Computed values

Formula, Case, Theory, Remark, ⁹⁵Mo quadrupolar coupling constant CQ [MHz]
rutile GeO₂, "Mo replacing Ge, charge +1, spin 1/2, about D2h symmetry, nucleus: Mo with 6 O at 1.92 to 1.94 Å, part of the defect and with the most spin", PBEsol on HSE06 geometries, "not checked against measurements; the sign means little, as η is near 1", -5.81
tetragonal rutile SnO₂, "Mo replacing Sn, charge 0, spin 1, about C2h symmetry, nucleus: Mo with 6 O at 2.01 to 2.06 Å, part of the defect and with the most spin", DD-PBE0 on HSE06 geometries, not checked against measurements, 9.15
GaN, "Mo interstitial defect, charge +2, spin 1, about Cs symmetry, nucleus: Mo with 6 N at 2.08 to 2.43 Å and 5 Ga at 2.31 to 2.69 Å, part of the defect and with the most spin", DD-PBE0 on HSE06 geometries, not checked against measurements, 3.58
AlN, "Mo replacing Al, charge 0, spin 1/2, about Cs symmetry, nucleus: Mo with 5 N at 1.98 to 2.63 Å, part of the defect and with the most spin", r2SCAN on HSE06 geometries, not checked against measurements; the ground state is unsure, -3.97